Computed values

## wurtzite AlN, +0.75% biaxial strain parallel to (0001)
DFT-PBEsol results
lowest zone-centre optic mode frequency (negative when imaginary): 237.9 1/cm
mean clamped-ion dielectric constant: 4.592
mean long-wavelength refractive index: 2.143
linear birefringence (e-ray index minus o-ray index): 0.051
measured: unstrained AlN (P63mc): electronic permittivity = 4.6; unstrained AlN (wurtzite, P63mc): refractive index = 2.2 (300 K)

## FeCo2Ni in P4/mmm
DFT (LDA) results
single-crystal elastic constant C44: 183.8 GPa
maximum local spin moment: 2.310 μB
aggregate shear-wave velocity V<sub>S</sub>: 3.494 km s⁻¹
Θ<sub>D</sub> (elastic): 535.6 K